Formula, Method, Remark, Energy of the penetration transition state referenced to the adatom on the pristine sheet [eV]
"Re adatom on a free-standing 1T-SnS2 monolayer with a nearest-neighbour S divacancy across the layer, one vacancy in the top and one in the bottom face", HSE06+rVV10 on r2SCAN+rVV10 geometries, the same calculation in r2SCAN+rVV10 missed its lab check; the top is a crossing of two electronic states, 0.13